DFT results

According to r²SCAN+rVV10, LuRhSn in P-62m has a mean atomic volume of 19.8 Å³ per atom.